Calculated properties

Crystal  Space group  System  Functional  Remark  Result
CH₃OH* → CH₃* + OH* on N(CH₃)₂-precovered Mo(110) (4.5 N(CH₃)₂/nm²)  -  1.12 nm² cell  r2SCAN+rVV10//rev-vdW-DF2  the same calculation in rev-vdW-DF2 missed its lab check on clean surfaces' barriers; the layer rearranges into a higher form than its reference, and a lower one may exist; only an estimate, as no saddle converged  energy barrier for the surface reaction from the adsorbed initial state 0.71 eV; reverse barrier height, Eb,rev, from products at infinite separation on the surface 2.63 eV; transition-state energy referenced to the vapor-phase reactant 0.34 eV
Rh(acac)(cod) adsorbed on Rh(111) precovered with 23.5 B per nm²  -  1.57 nm² cell, acac: acetylacetonate, cod: 1,5-cyclooctadiene  rev-vdW-DF2  this method missed its lab check on clean surfaces; the surface itself rearranges; an adsorbed state may be short-lived; the layer has a lower arrangement that the search missed; the search may have missed a lower arrangement of the layer  energy of adsorption (negative = exothermic) -2.63 eV
the reaction MoCl5(g) + 11/2 SiHCl3(g) + H2(g) → MoSi2(s) + 7/2 SiCl4(g) + 15/2 HCl(g)  -  -  r2SCAN+rVV10//rev-vdW-DF2  this method missed its lab check, putting depositions too far uphill  electronic reaction energy ΔEr 1.25 eV; free energy of reaction, ΔGr, at 200 °C and a partial pressure of 1 bar for each gas -0.59 eV; free energy of reaction, ΔGr, at 300 °C and a partial pressure of 1 bar for each gas -0.96 eV; free energy of reaction, ΔGr, at 400 °C and a partial pressure of 1 bar for each gas -1.32 eV
2H-MoTe2 (P63/mmc) with Hf on 4.17% of the Mo sites (5.4×10²⁰ cm⁻³)  -  bulk layered crystal, periodic array of neutral dopants, at the undoped r2SCAN+rVV10 lattice, site symmetry mm2  r2SCAN+rVV10  not checked against measurements; another form is close in energy, and other methods may prefer it  mean lattice strain Δa/a on cell relaxation 0.210 %; fractional change in the c lattice constant if the supercell were relaxed -0.161 %; lattice strain perpendicular to the c axis upon cell relaxation 0.395 %; fractional lattice constant change divided by dopant number density 3.88 Å^3; theoretical lattice-strain component of ΔEg upon doping -0.019 eV
isolated Pd adatom at the A-type step (square microfacet) of Ti(0001)  -  -  r2SCAN+rVV10  this method missed its lab check on barriers  activation energy for adatom hopping on the upper terrace 0.155 eV; activation energy for adatom hopping along the foot of the step 0.300 eV; descent saddle-point energy for the hop mechanism, relative to the upper-edge adsorption site 1.120 eV; step-edge (Ehrlich–Schwoebel) barrier for interlayer hopping, descent saddle minus terrace saddle 0.955 eV; descent saddle-point energy for the exchange mechanism, relative to the upper-edge adsorption site 0.346 eV; ES barrier for descent by exchange, E_saddle(step) − E_saddle(terrace) 0.180 eV
bare Ir(111)  -  ordered monolayer of the thiol C10H5F17S (R-SH → RS* + ½ H2, R = 1H,1H,2H,2H-perfluorodecyl), 2.62 molecules per nm², 1 per cell  rev-vdW-DF2  this kind of calculation missed its lab check; such changes were mostly too negative  ΔWF upon coating -0.59 eV
a free-standing (112) film of 8 cation layers cut from tetragonal (P42/nmc) ZrO2  -  indexed on a 3.6 × 3.6 × 5.2 Å cell, with 3 NH3 taken up on each face per 37 Å² cell  LDA on r2SCAN+rVV10 geometries  not checked against measurements; the bare film is only metastable; it may have no barrier to the lower form; only metastable  average adsorption energy E_ads per NH₃ molecule, referenced to the clean slab (negative if favourable) -1.339 eV
CoSi₂  Fm3̄m, no. 225  iridium diffusing interstitially  r²SCAN  -  Bader charge on Ir in the most stable configuration -2.65 e; Ir magnetic moment in the lowest-energy configuration 0 Bohr magnetons; defect relaxation volume in the ground state 10.8 Å^3; shortest Ir–Si interatomic distance in the most stable configuration 2.42 Å
amorphous In-Zn-O with In:Zn = 2:1  -  O atom (bonded to 3 In; 2.64 Å from the defect) at an O vacancy holding two H (charge 0; as two H on metals; the missing O was bonded to 4 In; nearest metals In at 1.7 Å, In at 2.4 Å, In at 2.4 Å, In at 2.8 Å and Zn at 3.7 Å)  HSE06 on r2SCAN geometries  such values missed their lab check; a learned potential made the glass; includes a lasting rearrangement of the glass  ¹⁷O quadrupole coupling C_Q (eQV_zz/h) 4.52 MHz
amorphous In-Ga-Zn-O (In:Ga:Zn = 5:1:3)  -  O atom (bonded to 1 Ga and 3 Zn; 2.62 Å from the defect) at interstitial H (charge +1; as a hydroxyl; nearest metals Zn at 2.4 Å, Ga at 2.4 Å, In at 2.4 Å, In at 2.5 Å and Zn at 2.6 Å)  r²SCAN  not checked against measurements; a learned potential made the glass; without the cell's charged background, about 0.2 eV higher per unit of positive charge; with the core hole its sign may differ  initial-state O 1s core-level binding energy shift relative to the O average in the defect-free film 0.40 eV; initial-state O 1s core-level binding energy shift relative to the same atom in the defect-free structure 0.06 eV
reaction H2* → 2 H* on Si-terminated PtSi(011) (axes b < a < c) precovered with 11.4 F per nm²  -  1.58 nm² cell  optB88-vdW//rev-vdW-DF2  the same calculation in rev-vdW-DF2 missed its lab check on clean surfaces' barriers; the layer has a lower arrangement that the search missed; the surface itself rearranges; counts from the reactant's rearranged layer; the search may have missed a lower arrangement of the layer; may include a further rebuilding of the surface; the layer is metastable  transition-state energy referenced to the vapor-phase reactant 1.47 eV
V_O + S near the interface of o-Hf₀.₅Zr₀.₅O₂(100) on amorphous SiO₂  -  0.3 Å into the orthorhombic Hf0.5Zr0.5O2 from interface 1  TASK  one site in one model; shallow levels aren't counted; the passivant doesn't stay bonded at the defect; the defect moves or rebonds away from this site; includes a wider rearrangement of the stack; a more oxidized form may be more stable; a charge that is stable in HSE06 wasn't tried in r2SCAN; its depth differs with its charge  preferred charge state with EF at the top of the valence band of orthorhombic Hf₀.₅Zr₀.₅O₂ 6 e; most stable charge state for EF at the conduction band minimum of orthorhombic Hf₀.₅Zr₀.₅O₂ -1 e